crystal	case	functional	remark	infrared intensity lost (per cell, as that of one line of the same height) [km/mol]
amorphous InGaZnO4 with 6.9 OH per nm²	loss peak (mostly the O-H stretch of hydrogen-bonded OH bonded to Ga and In) in the infrared difference spectrum (after less before, reacting groups only, field normal to the surface, 20 cm-1 line width) of the step O-H* + AlMe3 → O-AlMe2* + CH4, 1.2 nm² cell	r2SCAN+rVV10	not checked against measurements; one small patch, and a learned potential made the glass; the product may have lower forms	9.3
α-cristobalite SiO<sub>2</sub>(101) with a single-silanol density of 4.9 nm⁻²	loss peak (mostly the Si-O stretch of O bonded to Hf and Si) in the infrared difference spectrum (after less before, reacting groups only, field normal to the surface, 20 cm-1 line width) of the step Hf-O-H* + Zr(NMe2)4 → Hf-O-Zr(NMe2)3* + HNMe2 (earlier: HfCl4 binds at O-H and loses Cl as HCl, then H2O replaces the grafted group's Cl with OH, releasing HCl (three times)), supercell cross-section 1.6 nm²	r2SCAN+rVV10	not checked against measurements; the product may have lower forms	130